DFT results

We ran PBEsol on rhombohedral Sb (at 0.5 GPa) (remark: doubtful: the k-mesh, or the interpolation on it, may be too coarse) and found that its density of states within about 0.2 eV of the Fermi level is 0.078 states/eV per atom. We ran WC on La2CdGe (Amm2) and found that its density of states within about 0.2 eV of the Fermi level is 1.129 states/eV per atom and its mean Fermi velocity is 1.992 10⁵ m/s. When ordered Hf0.5Zr0.5S2 (#12) is calculated with rev-vdW-DF2, the lattice constant a is 13.23 Å, the lattice constant b is 3.633 Å, the lattice constant c is 6.293 Å, the density is 4.970 g/cm³, the mean distance to the nearest neighbour is 2.546 Å and the β of the conventional cell is 118.4 °. When ordered Ga0.2Sc0.6Al0.2N (#8) is calculated with MS2, the hole mass (harmonic mean over directions) is 0.476 m_e. When Rb2MnTe2 (#72) (biaxial ε∥ = -1.5%, (001) plane) is calculated with PBEsol, the magnetic moment is 1.0 μB per atom. When In2GaAl3P6 (P3m1) is calculated with LDA, the calculated smallest direct gap is 0.969 eV. We ran WC on Y3AsSe3 (#160) and found that its density of states within about 0.2 eV of the Fermi level is 0.837 states/eV per atom. When Cd4S3Te (P3m1) (-1.2% biaxial strain in the (0001) plane) is calculated with Stillinger-Weber (force field) (remark: without LO-TO splitting), the highest zone-center phonon is 374 cm⁻¹.